Calculated properties

| Compound | Space group | Theory | Mass per unit volume [g/cm3] |
|---|---|---|---|
| F7OV2 | No. 8 | r2SCAN+U+rVV10 | 2.95 |